Simulation summary

Calculations on C30H28CuN8O6S2 [P-1] with r²SCAN+rVV10 yield an other spins edge below the valence band top of 0.12 eV and an other spins edge above the conduction band bottom of 0.03 eV.
With r²SCAN+rVV10, we obtain for CdClF [R-3m, No. 166] a computed least direct gap of 3.66 eV.
With r²SCAN, we obtain for Y2Ni3PtGe4 [P-4m2, No. 115] a net magnetic moment of 0.08 μB per atom.
Calculations on C16H18 [C2/c] with HSE06 yield a computed least direct gap of 5.11 eV and a computed band gap with spin-orbit coupling of 5.08 eV.
Calculations on Ag3SiS4 [Pmn2_1, No. 31] with r²SCAN yield a shear modulus of 10.8 GPa, a Young's modulus of 30.6 GPa, a Poisson ratio of 0.41, a density of 4.62 g/cm³, a hydrostatic bulk modulus of 51.3 GPa and a universal anisotropy index of 0.69.
Calculations on CsLaCdSe3 [Cmcm, No. 63] with r²SCAN+rVV10 shifted to the HSE06 gap yield a refractive index at long wavelengths of 2.28, an electronic permittivity of 5.20, a refractive index at 589 nm of 2.42, a birefringence at long wavelengths of 0.107, a birefringence at 589 nm of 0.135 and a Abbe number of 12.
Calculations on MnHf4S8 [R-3m, No. 166] with r²SCAN yield a largest spin moment within a sphere of 4.25 μB.
With r²SCAN, we obtain for Pt3GaSi2 [P2_1/m, No. 11] a shear modulus of 47.5 GPa, a Young's modulus of 131 GPa, a Poisson ratio of 0.38, a density of 12.8 g/cm³, a hydrostatic bulk modulus of 174 GPa and a universal anisotropy index of 1.9.
Calculations on Cs3NdPm2S6 [C2/m, No. 12] with r²SCAN+rVV10 yield a mean Bader basin volume (Cs) of 36.3 Å³, a mean Bader basin volume (Nd) of 19.4 Å³, a mean Bader basin volume (Pm) of 18.8 Å³ and a mean Bader basin volume (S) of 33.5 Å³.
With r²SCAN+rVV10, we obtain for Cs3InO3 [P2_1/c, No. 14] a mean electron effective mass of 0.40 electron masses.
With r²SCAN, we obtain for MnSc3Se6 [R-3] a Curie temperature of 73 K, a mean field temperature of 99 K, a Curie Weiss temperature of 83 K, a magnon bandwidth of 28 meV, a spin wave stiffness of 88 meV Å² and an exchange stiffness of 0.59 pJ/m.
With r²SCAN+rVV10, we obtain for IrF5 [C2/c] a mean Bader basin volume (Ir) of 10.9 Å³ and a mean Bader basin volume (F) of 12.9 Å³.
Calculations on Te3Br [P-1, No. 2] with r²SCAN+rVV10 yield a nearest neighbours (Te–Te) of 2.82 Å and a nearest neighbours (Te–Br) of 3.00 Å.
Calculations on Fe(N2H5)2(SO4)2 [P-1] with r²SCAN+U+rVV10 yield a shear modulus of 20.4 GPa, a Young's modulus of 53.2 GPa, a Poisson ratio of 0.30, a density of 2.44 g/cm³, a hydrostatic bulk modulus of 41.7 GPa and a universal anisotropy index of 1.8.
Calculations on FeRhIr [I4mm, No. 107] with r²SCAN yield an interband ε2 (0.5 eV) of 175, an interband ε2 (0.75 eV) of 108, an interband ε2 (1 eV) of 88, an interband ε2 (1.25 eV) of 70, an interband ε2 (1.5 eV) of 58 and an interband ε2 (2 eV) of 37.
With HSE06, we obtain for Y4Se7 [P-42m, No. 111] a computed band gap of 0.00 eV.